formula, case, theory, remark, Gibbs free energy of the products relative to the reactants at 100 °C and 1 bar [kJ mol⁻¹], Gibbs free energy of the products relative to the reactants at 200 °C and 1 bar [kJ mol⁻¹], Gibbs free energy of the products relative to the reactants at 300 °C and 1 bar [kJ mol⁻¹], Gibbs free energy of the products relative to the reactants at 400 °C and 1 bar [kJ mol⁻¹]
gas-phase reaction HCl + Si(OH)(OSiH3)3 → H2O + SiCl(OSiH3)3, second reactant: a molecular model of a lone silanol; surface modeled: silica, ωB97M-V//ωB97X-D3(BJ), not checked against measurements, 14.6, 15.2, 16.0, 16.9